When TiTa3 in Immm is calculated with r²SCAN, the cell volume per atom is 17.8 Å³/atom. We ran r²SCAN on ZrNb2C2 in Immm and found that its cell volume per atom is 14.2 Å³/atom.